Calculated properties

LAK on r2SCAN geometries predicts that an O atom (of a hydroxyl; neighbours Zn at 1.99 Å (which has 5 O), Zn at 2.00 Å (4 O), In at 2.24 Å (7 O); H at 0.984 Å; 0.98 Å from the defect) at interstitial H (charge -1; as a hydroxyl; nearest metals Ga at 2.4 Å, Zn at 2.5 Å, Zn at 2.6 Å, In at 2.7 Å and In at 2.8 Å) in amorphous InGaZnO4 quenched at 3 K/ps (remark: such values missed their lab check; a learned potential made the glass; metals trap two of the electrons, and in HSE06 such forms are almost never as stable as charge +1; includes a lasting rearrangement of the glass) has an electric quadrupole coupling constant C_Q of the O-17 nucleus of -5.37 MHz and a quadrupole asymmetry parameter η of 0.39. DFT-r2SCAN gives an O atom (bonded to 4 In at 2.09 to 2.36 Å) in amorphous In-Ga-Zn-O (In:Ga:Zn = 3:1:1) (defect-free, melt-quenched sample 4) (remark: such values missed their lab check; a learned potential made the glass) an electric quadrupole coupling constant C_Q of the O-17 nucleus of 2.79 MHz and a quadrupole asymmetry parameter η of 0.83. LAK on r2SCAN geometries gives an O atom (bonded to 1 In, 1 Ga and 2 Zn; to 1 In and 2 Zn without the defect; 3.73 Å from the defect) at interstitial H (charge -1; as H on metal; nearest metals In at 1.8 Å, Zn at 1.9 Å, Zn at 1.9 Å, Zn at 2.3 Å and Ga at 3.2 Å) in amorphous In-Ga-Zn-O (In:Ga:Zn = 2:1:1) (remark: such values missed their lab check; a learned potential made the glass; usually not the lowest form at this charge) an electric quadrupole coupling constant C_Q of the O-17 nucleus of 2.81 MHz. DFT-r2SCAN gives an O atom (bonded to 3 In; 2.98 Å from the defect) at an O vacancy (charge 0; the missing O was bonded to 1 In and 3 Zn; nearest metals Zn at 1.5 Å, Zn at 1.7 Å, Zn at 1.7 Å, Zn at 2.7 Å and In at 3.0 Å) in amorphous In-Zn oxide (In:Zn = 1:1) (remark: such values missed their lab check; a learned potential made the glass; it may ionize in a larger cell; includes a lasting rearrangement of the glass) an electric quadrupole coupling constant C_Q of the O-17 nucleus of 4.05 MHz and a quadrupole asymmetry parameter η of 0.54. HSE06 on r2SCAN geometries predicts that an O atom (bonded to 2 In and 1 Zn at 1.96 to 2.08 Å) in amorphous In-Ga-Zn-O (In:Ga:Zn = 2:1:2) (defect-free, melt-quenched sample 4) (remark: such values missed their lab check; a learned potential made the glass) has an electric quadrupole coupling constant C_Q of the O-17 nucleus of 6.15 MHz. LAK on r2SCAN geometries predicts that an O atom (bonded to 3 In and 1 Ga at 1.83 to 2.45 Å) in amorphous In-Ga-O with In:Ga = 2:1 (defect-free, melt-quenched sample 1) (remark: such values missed their lab check; a learned potential made the glass) has an electric quadrupole coupling constant C_Q of the O-17 nucleus of 2.93 MHz. HSE06 on r2SCAN geometries gives an O atom (bonded to 1 In, 1 Ga and 2 Zn; 2.41 Å from the defect) at an O vacancy holding one H (charge -1; as H on metal; the missing O was bonded to 2 In, 1 Ga and 1 Zn; nearest metals In at 2.0 Å, Zn at 2.0 Å, Ga at 2.5 Å, In at 2.6 Å and Zn at 3.1 Å) in amorphous In-Ga-Zn-O (In:Ga:Zn = 1:3:6) (remark: such values missed their lab check; a learned potential made the glass; the structure isn't a minimum in HSE06; metals trap two of the electrons, and in HSE06 such forms are almost never as stable as charge +1; includes a lasting rearrangement of the glass) an electric quadrupole coupling constant C_Q of the O-17 nucleus of -3.02 MHz. DFT-r2SCAN predicts that an O atom (bonded to 3 In; 2.76 Å from the defect) at an O vacancy holding two H (charge +2; as one H on metal and a hydroxyl; the missing O was bonded to 4 In; nearest metals In at 2.1 Å, In at 2.2 Å, In at 2.3 Å, In at 2.7 Å and In at 3.6 Å) in amorphous In-Ga-Zn oxide (In:Ga:Zn = 4:1:1) (remark: such values missed their lab check; a learned potential made the glass; includes a lasting rearrangement of the glass) has an electric quadrupole coupling constant C_Q of the O-17 nucleus of 4.55 MHz and a quadrupole asymmetry parameter η of 0.27. DFT-r2SCAN gives an O atom (bonded to 1 In and 2 Ga at 1.81 to 2.32 Å) in amorphous In-Ga-O with In:Ga = 1:5 (defect-free, melt-quenched sample 2) (remark: such values missed their lab check; a learned potential made the glass; the sign means little, as η is near 1) an electric quadrupole coupling constant C_Q of the O-17 nucleus of 4.29 MHz and a quadrupole asymmetry parameter η of 0.98. HSE06 on r2SCAN geometries gives an O atom (neighbours Ga at 1.86 Å (which has 4 O), Ga at 2.04 Å (4 O), Zn at 2.13 Å (4 O), In at 2.20 Å (6 O); 2.71 Å from the defect) at an O vacancy holding two H (charge 0; as two H on metals; the missing O was bonded to 1 In and 2 Ga; nearest metals Ga at 1.8 Å, In at 2.1 Å, Ga at 2.5 Å, Zn at 3.3 Å and Ga at 3.4 Å) in amorphous In-Ga-Zn oxide (In:Ga:Zn = 2:3:1) (remark: such values missed their lab check; a learned potential made the glass) an electric quadrupole coupling constant C_Q of the O-17 nucleus of -2.88 MHz and a quadrupole asymmetry parameter η of 0.45. DFT-r2SCAN predicts that an O atom (bonded to 1 In, 1 Ga and 2 Zn; 3.80 Å from the defect) at interstitial H (charge +1; as a hydroxyl; nearest metals Ga at 2.5 Å, In at 2.5 Å, In at 2.6 Å, Ga at 2.7 Å and In at 2.8 Å) in amorphous In-Ga-Zn-O (In:Ga:Zn = 4:2:3) (remark: such values missed their lab check; a learned potential made the glass) has an electric quadrupole coupling constant C_Q of the O-17 nucleus of -2.62 MHz and a quadrupole asymmetry parameter η of 0.37. DFT-r2SCAN gives an O atom (bonded to 2 In and 1 Ga; 1.72 Å from the defect) at interstitial H (charge -1; as a hydroxyl; nearest metals Zn at 2.4 Å, In at 2.5 Å, In at 2.6 Å, In at 2.9 Å and In at 3.1 Å) in amorphous In-Ga-Zn-O (In:Ga:Zn = 5:1:3) (remark: such values missed their lab check; a learned potential made the glass; it may ionize in a larger cell; metals trap two of the electrons, and in HSE06 such forms are almost never as stable as charge +1; includes a lasting rearrangement of the glass) an electric quadrupole coupling constant C_Q of the O-17 nucleus of 3.69 MHz and a quadrupole asymmetry parameter η of 0.72. HSE06 on r2SCAN geometries predicts that an O atom (bonded to 2 Ga and 1 Zn; 2.85 Å from the defect) at interstitial H (charge -1; as a hydroxyl; nearest metals Zn at 2.5 Å, Zn at 2.5 Å, Zn at 2.6 Å, Ga at 2.7 Å and In at 2.8 Å) in amorphous In-Ga-Zn-O (In:Ga:Zn = 1:1:2) (remark: such values missed their lab check; a learned potential made the glass; metals trap two of the electrons, and in HSE06 such forms are almost never as stable as charge +1; includes a lasting rearrangement of the glass) has an electric quadrupole coupling constant C_Q of the O-17 nucleus of 6.02 MHz.